First-principles data

## CH2NH adsorbed on Al/Cu-terminated θ-CuAl2(101)
r2SCAN+rVV10//rev-vdW-DF2 results
remark: the same calculation in rev-vdW-DF2 missed its lab check
energy of adsorption (negative = exothermic): -1.87 eV
ΔE_form with CH4, NH3 and H2 gases as the energy reference: 0.81 eV

## amorphous In2O3, O atom (bonded to 4 In; 3.93 Å from the defect) at interstitial H (charge -1; as H on metal; nearest metals In at 1.8 Å, In at 2.0 Å, In at 3.1 Å, In at 3.2 Å and In at 3.2 Å)
r2SCAN results
remark: such values missed their lab check; a learned potential made the glass; usually not the lowest form at this charge
C_Q(¹⁷O): -1.86 MHz
EFG asymmetry parameter η: 0.65

## amorphous phase of In-Ga-Zn-O with 1:1:2 cation stoichiometry, O atom (neighbours Ga at 1.84 Å (which has 4 O), Ga at 1.88 Å (4 O), Zn at 2.06 Å (4 O), Zn at 2.44 Å (4 O)), defect-free, quenched sample 5, 1 eV broadening, energy scale calibrated to ZnO's measured peak
LAK with a full core hole on r2SCAN geometries results
remark: such values missed their lab check; a learned potential made the glass
photon energy at which the O K-edge absorption cross section first reaches 0.25 Mb: 532.93 eV
center of mass of the O K-edge XAS spectrum between 528 and 548 eV: 538.43 eV
E_peak of the O K-edge absorption (single peak): 535.1 eV

## ZnGaInO4 (P2/m, monoclinic), rhodium at the gallium position, Ga and Zn ordered in rows, charge -1, spin 1/2, about Cs symmetry, nucleus: In with 6 O at 2.15 to 2.23 Å, 3.63 Å from the atom with the most spin, mean of 2 alike
r2SCAN on HSE06 geometries results
e²Qq/h of ¹¹⁵In: 163 MHz
net spin within the atom's Voronoi cell: 0.000 electrons

## hexafluorobutadiene adsorbed on the clean aluminum (111) surface, coverage 0.91 per nm², intact
r2SCAN+rVV10 results
remark: at best metastable, as a reacted form is lower in r2SCAN+rVV10
work function change upon adsorption: 0.93 eV

## a bilayer of GaSe-type In2SeTe (Se-In-In-Te from the bottom) on GaSe-type In2SeTe (Te-In-In-Se from the bottom) in AbbA BaaB stacking, sites lettered from the bottom, anions in capitals
r2SCAN+rVV10 results
remark: not checked against measurements
spacing of the atomic planes bounding the van der Waals gap: 3.099 Å
interlayer shear phonon frequency with the layers treated as rigid: 12.5 cm⁻¹
layer-breathing mode (LBM) frequency for rigid layers: 22.8 cm⁻¹

## Si2ON2 (Cmc2_1, orthorhombic), tin at the silicon position
DD-RSH-CAM results
remark: a charge may not be stable; the carriers may be the host's own; the host's gap may be too wide
transition level ε(2−/4−) measured down from the CBM: 0.27 eV

## 4H-SiC (P63mc), Ir on C's site, 4H polytype, quasi-cubic (k) C site, charge +1
PBEsol (partly with r2SCAN force constants) + T-matrix results
remark: not checked against measurements; the defect's scattering is probably a little low; a charged defect's resonance can depend on the cell's size; from a small supercell, whose images affect the defect strongly
lowest phonon scattering resonance frequency (sharp or broad) from phase-shift analysis: 2.0 THz

## reaction IrCp(CO)2* + O* → Ir(CO)2* + cyclo[CH(O)CHCHCHCH]* on Ir(111) precovered with 5.0 O per nm², 1.61 nm² cell
optB88-vdW//rev-vdW-DF2 results
remark: the same calculation in rev-vdW-DF2 missed its lab check on clean surfaces' barriers; an adsorbate's ring lies on the surface, and has nearly left its metal; the barrier may be too low, as DFT didn't follow the whole path; DFT didn't follow the whole path
E_a relative to separately adsorbed reactants: 1.22 eV

## wurtzite AlN, pair made of zinc at the aluminum position and carbon at the nitrogen position, charge -1, spin 1/2, about C3v symmetry, nucleus: C with 3 Al at 1.91 Å and 1 Zn at 2.12 Å, part of the defect and with the most spin
HSE06 results
smallest-magnitude principal value of the ¹³C hyperfine tensor: -28.8 MHz
¹³C hyperfine principal value A_2 (intermediate in magnitude): -28.8 MHz
¹³C hyperfine tensor eigenvalue with the largest absolute value: 128 MHz
core-polarization contribution to the ¹³C isotropic hyperfine coupling constant: -58.6 MHz

## O interstitial near the amorphous HfO2/amorphous SiO2 interface, 2.1 Å into the amorphous HfO2 from interface 2, bonded to 1 Hf + 1 Si at charge 0, bonded to 2 Hf + 1 Si at charge -2
TASK results
remark: one site in one model; the defect moves or rebonds away from this site; its depth differs with its charge; the same calculation in HSE06 missed its lab check
defect level (0/-2) above E_V of a-HfO2: 1.11 eV

## Pt atom dissolved interstitially in amorphous Ru70Ta30, relaxed from the largest voids, mean over sites
PBEsol on r2SCAN geometries results
remark: the same calculation in r2SCAN missed its lab check; a learned potential made the glass; single hops understate the barrier to diffusion
lowest barrier for a single hop: 1.98 eV